Simulation summary

r2SCAN gives Sm2Pd2In [#127] an imaginary part of the interband dielectric function at 3 eV of 13 and an imaginary part of the interband dielectric function at 5 eV of 6.1.

r2SCAN gives MgZr6Bi [#38] an imaginary part of the interband dielectric function at 3 eV of 15 and an imaginary part of the interband dielectric function at 5 eV of 7.8.

r2SCAN gives CrMnP [#189] an imaginary part of the interband dielectric function at 3 eV of 13 and an imaginary part of the interband dielectric function at 5 eV of 8.4.

r2SCAN gives Mg3Rh4Bi [R-3m] an imaginary part of the interband dielectric function at 3 eV of 10 and an imaginary part of the interband dielectric function at 5 eV of 7.7.

r2SCAN gives Ba2ZnGa2 [#71] an imaginary part of the interband dielectric function at 3 eV of 13 and an imaginary part of the interband dielectric function at 5 eV of 6.3.

r2SCAN gives Zr2TiPt9 [P4/mmm] an imaginary part of the interband dielectric function at 3 eV of 32 and an imaginary part of the interband dielectric function at 5 eV of 9.9.

r2SCAN gives Ba2Pd6PtP [C2/m] an imaginary part of the interband dielectric function at 0.5 eV of 39, an imaginary part of the interband dielectric function at 0.75 eV of 32, an imaginary part of the interband dielectric function at 1 eV of 25, an imaginary part of the interband dielectric function at 1.25 eV of 22, an imaginary part of the interband dielectric function at 1.5 eV of 20 and an imaginary part of the interband dielectric function at 2 eV of 19.

r2SCAN predicts that Sc3PdPt2 [#123] has an imaginary part of the interband dielectric function at 3 eV of 3.0 and an imaginary part of the interband dielectric function at 5 eV of 18.

r2SCAN gives Sr3Mg2Al9 [#71] an imaginary part of the interband dielectric function at 0.5 eV of 51, an imaginary part of the interband dielectric function at 0.75 eV of 31, an imaginary part of the interband dielectric function at 1 eV of 29, an imaginary part of the interband dielectric function at 1.25 eV of 28, an imaginary part of the interband dielectric function at 1.5 eV of 28 and an imaginary part of the interband dielectric function at 2 eV of 29.

r2SCAN predicts that LaAgAu2 [#225] has an imaginary part of the interband dielectric function at 0.5 eV of 45, an imaginary part of the interband dielectric function at 0.75 eV of 32, an imaginary part of the interband dielectric function at 1 eV of 29, an imaginary part of the interband dielectric function at 1.25 eV of 43, an imaginary part of the interband dielectric function at 1.5 eV of 21 and an imaginary part of the interband dielectric function at 2 eV of 12.

r2SCAN gives nickel trialuminide [#86] an imaginary part of the interband dielectric function at 3 eV of 16 and an imaginary part of the interband dielectric function at 5 eV of 6.7.

r2SCAN predicts that AuZnAl4 [#123] has an imaginary part of the interband dielectric function at 0.5 eV of 78, an imaginary part of the interband dielectric function at 0.75 eV of 36, an imaginary part of the interband dielectric function at 1 eV of 14, an imaginary part of the interband dielectric function at 1.25 eV of 9.2, an imaginary part of the interband dielectric function at 1.5 eV of 7.8 and an imaginary part of the interband dielectric function at 2 eV of 14.